Computed values

At the PBE level, WCrB8 (tungsten chromium boride) (C2/m) shows a density of electronic states g(E) within roughly 0.4 eV on either side of the Fermi level of 0.134 states/eV per atom.
At the PBE level, Te-site P in MnNiSeTe (P3m1) (with 16.7% phosphorus) shows a density of electronic states g(E) within roughly 0.4 eV on either side of the Fermi level of 0.602 states/eV per atom, a spin polarisation near the Fermi level of 14.27 %, a total spin moment ms of the cell of 18.71 μ_B and a largest local spin magnetic moment μ_spin of 3.475 μ_B.
At the PBEsol level, Ag substituting for Pd in PdPtTe2 (Pmmm) (12.5% Ag) shows a density of electronic states g(E) within roughly 0.4 eV on either side of the Fermi level of 0.244 states/eV per atom.
According to r2SCAN, cobalt triphosphide skutterudite (remark: doubtful) has a density of electronic states g(E) within roughly 0.4 eV on either side of the Fermi level of 0.033 states/eV per atom.
According to MS2, Ga5Al3N3As5 (P3m1) has a density of electronic states g(E) within roughly 0.4 eV on either side of the Fermi level of 0.055 states/eV per atom.
According to PBE, Si-site Al (site 1 of 4) in GeSi4C4Sn (Cm) (1 of 12 replaced) has a density of electronic states g(E) within roughly 0.4 eV on either side of the Fermi level of 0.059 states/eV per atom.
At the PBEsol level, GeSi2C2Sn (I-4m2) shows a density of electronic states g(E) within roughly 0.4 eV on either side of the Fermi level of 0.160 states/eV per atom.
According to PBE, a neutral Mo monovacancy in TaMoSe4 (tantalum molybdenum selenide) (P-6m2) (supercell of 24 atoms) has a density of electronic states g(E) within roughly 0.4 eV on either side of the Fermi level of 0.717 states/eV per atom.
At the optB88-vdW level, a neutral Se vacancy (next to 3 Ta) in TaWSe4 (P-6m2) (24-atom cell) (remark: doubtful) shows a density of electronic states g(E) within roughly 0.4 eV on either side of the Fermi level of 0.342 states/eV per atom.
According to r2SCAN+rVV10, Ti-site Hf in TiMoS4 (titanium molybdenum sulfide) (P-6m2) (1 of 4 replaced) has a density of electronic states g(E) within roughly 0.4 eV on either side of the Fermi level of 0.159 states/eV per atom.
At the LDA level, Ag3Sb (silver antimonide) (Pmm2) shows a density of electronic states g(E) within roughly 0.4 eV on either side of the Fermi level of 0.267 states/eV per atom.
At the r2SCAN+rVV10 level, Al-site As in B2 ruthenium aluminide (Pm-3m) (1 of 16 replaced) shows a density of electronic states g(E) within roughly 0.4 eV on either side of the Fermi level of 0.643 states/eV per atom.
According to vdW-DF-C09, the Ca-In compound CaIn2 (Cmcm) (+1% biaxial strain in the (10-10) plane) has a density of electronic states g(E) within roughly 0.4 eV on either side of the Fermi level of 0.180 states/eV per atom.
At the r2SCAN level, a neutral Pt vacancy (5-fold site) in YPt2Si2 (P4/nmm) (30-atom cell) (remark: doubtful: the average over energy may be far from the value at the Fermi level itself, and can even change the other way) shows a density of electronic states g(E) within roughly 0.4 eV on either side of the Fermi level of 0.445 states/eV per atom.
According to PBE, Co substituting for Mn in L10 IrMn (P4/mmm) (1 in 16) has a density of electronic states g(E) within roughly 0.4 eV on either side of the Fermi level of 1.084 states/eV per atom, a total spin moment ms of the cell of 0.004 μ_B and a largest local spin magnetic moment μ_spin of 2.481 μ_B.
According to revPBE, Mn substituting for Co in Fe4Co (R-3m) (25% Mn) has a density of electronic states g(E) within roughly 0.4 eV on either side of the Fermi level of 0.747 states/eV per atom, a spin polarisation near the Fermi level of 11.52 %, a total spin moment ms of the cell of 45.31 μ_B and a largest local spin magnetic moment μ_spin of 2.569 μ_B.
According to rev-vdW-DF2, a neutral S monovacancy (next to 2 Mo and 1 W) in NbW2MoS8 (niobium tungsten molybdenum sulfide) (Pmm2) (supercell of 24 atoms) has a density of electronic states g(E) within roughly 0.4 eV on either side of the Fermi level of 0.302 states/eV per atom.
According to PBE, a neutral Al vacancy in V3Al (Pm-3n) (32-atom cell) (remark: doubtful) has a density of electronic states g(E) within roughly 0.4 eV on either side of the Fermi level of 1.561 states/eV per atom.
According to r2SCAN, W3GeSi5 (Fmm2) has a density of electronic states g(E) within roughly 0.4 eV on either side of the Fermi level of 0.114 states/eV per atom.
At the LDA level, Sn substituting for Sb in CuPt-ordered Ga2AsSb (R3m) (14.3% Sn) shows a density of electronic states g(E) within roughly 0.4 eV on either side of the Fermi level of 0.145 states/eV per atom.
According to PBE, Si-site Ga (next to 1 Ge, 4 Si, 3 V and 2 W) in VW3Ge2Si6 (C2/m) (1 of 18 replaced) has a density of electronic states g(E) within roughly 0.4 eV on either side of the Fermi level of 0.276 states/eV per atom.
According to AM05, Hf2Nb2CN3 (Pm) has a density of electronic states g(E) within roughly 0.4 eV on either side of the Fermi level of 0.298 states/eV per atom.
According to LDA, Ga-site Pb (site 2 of 4) in Ca-Ga compound Ca3Ga8 (C2/m) (1 of 24 replaced) has a density of electronic states g(E) within roughly 0.4 eV on either side of the Fermi level of 0.324 states/eV per atom.
According to PBEsol, Nb substituting for Zr in ZrTi2N3 (P-3m1) (25% Nb) has a density of electronic states g(E) within roughly 0.4 eV on either side of the Fermi level of 0.396 states/eV per atom.
At the PBEsol level, N-site S in TaNbN2 (tantalum niobium nitride) (P-6m2) (1 of 24 replaced) shows a density of electronic states g(E) within roughly 0.4 eV on either side of the Fermi level of 0.203 states/eV per atom.
At the LDA level, BaAu5 (P6/mmm) shows a density of electronic states g(E) within roughly 0.4 eV on either side of the Fermi level of 0.387 states/eV per atom.
At the PBE level, NiAs-type manganese antimonide (P63/mmc) shows a density of electronic states g(E) within roughly 0.4 eV on either side of the Fermi level of 0.668 states/eV per atom, a spin polarisation near the Fermi level of -16.31 % and a largest local spin magnetic moment μ_spin of 3.234 μ_B. In experiments on MnSb (P63/mmc), the ordered moment is 3.3 μB (powder, for Mn, 293 K, form factor extrapolated to H = 0, neutron diffraction).
According to PBEsol, a neutral Hf monovacancy (site 1 of 3) in Hf3TiC2N2 (R3m) (supercell of 32 atoms) has a density of electronic states g(E) within roughly 0.4 eV on either side of the Fermi level of 0.189 states/eV per atom.
At the PBE level, the Au-Pd-In compound Au2PdIn (P4/mmm) shows a density of electronic states g(E) within roughly 0.4 eV on either side of the Fermi level of 0.387 states/eV per atom.
At the PBEsol level, Ba2TiNbO6 (P4/mmm) shows a density of electronic states g(E) within roughly 0.4 eV on either side of the Fermi level of 0.199 states/eV per atom.
According to LDA, W-site vanadium in WMo2C3 (tungsten molybdenum carbide) (P-6m2) (1 of 4 replaced) has a density of electronic states g(E) within roughly 0.4 eV on either side of the Fermi level of 0.256 states/eV per atom.
At the PBEsol level, Sn substituting for Ta in TiTaSi4 (C2) (1 in 5) shows a density of electronic states g(E) within roughly 0.4 eV on either side of the Fermi level of 0.394 states/eV per atom.